Simulation summary

copper (No. 225), foreign Pd atom on the (100) crystal face, surface: vicinal (9 -1 1) (no reconstruction), step-edge direction: [011], terrace width: 11.4 Å, coverage: 1 Pd per 7.6 Å of step, Pd site: terrace adatom by DFT (PBEsol) (remark: converged only to about 0.04 eV) → ΔΦ relative to the clean surface -0.19 eV